Simulation summary

Calculations on IrPt3Rh4 (C2/m, #12) with r2SCAN meta-GGA yield a resistivity times mean free path along worst axis of 5.47 ×10⁻¹⁶ Ω m².
With r2SCAN+rVV10 shifted to the HSE06 gap, we obtain for K3Ce2AcSe6 (C2/m) a refractive index at long wavelengths of 2.04, an electronic permittivity of 4.16, a refractive index at 589 nm of 2.10, a birefringence at long wavelengths of 0.096, a birefringence at 589 nm of 0.111 and a Abbe number of 25.